Q: What does r²SCAN+rVV10 give for U2ScRb3S6 (C2/m)?
A: The transport spin polarization is 100 %.

Q: What does DFT (r2SCAN) give for ZnCu2Pd (I-4m2)?
A: The nearest-neighbour spacing d(Cu–Cu) is 2.61 Å, the Pd–Cu nearest-neighbor distance is 2.61 Å and the Pd–Zn nearest-neighbor distance is 2.61 Å.

Q: What does DFT (r2SCAN) give for ZnAu6Ag3 (P21/m)?
A: The Ag 4d electron count per atom (filled states) is 9.9, the band center ε_4d − EF of occupied Ag states is -4.63 eV, the Au 5d electron count per atom (filled states) is 9.8, the band center ε_5d − EF of occupied Au states is -4.52 eV, the Zn 3d electron count per atom (filled states) is 10 and the band center ε_3d − EF of occupied Zn states is -7.81 eV.

Q: What does hybrid DFT (HSE06) give for Pa2Rb3S5Cl2 (I4/mmm)?
A: The largest magnitude of the magnetisation integrated over one Pa-centred atomic sphere is 0.90 μ_B.

Q: What does DFT (r2SCAN) give for NbTi2P (Cmcm)?
A: The mean atomic volume is 15.6 Å³ per atom.

Task: estimate the DFT (r2SCAN) result for In3GaF6 (Fmmm).
Answer: a-axis hole mass mh,a 0.30 m_e and b-axis hole mass mh,b 0.90 m_e

Q: What does r²SCAN+rVV10 give for Ruddlesden–Popper Cd2Cs3Cl7?
A: The Cd–Cl nearest-neighbor distance is 2.58 Å and the Cs–Cl nearest-neighbor distance is 3.43 Å.

Q: What does DFT (r2SCAN) give for YRhGaAl4 (P4/mmm)?
A: The intensity reflection coefficient at 450 nm is 54 %, the intensity reflection coefficient at 550 nm is 52 %, the intensity reflection coefficient at 633 nm is 52 % and the intensity reflection coefficient at 650 nm is 51 %.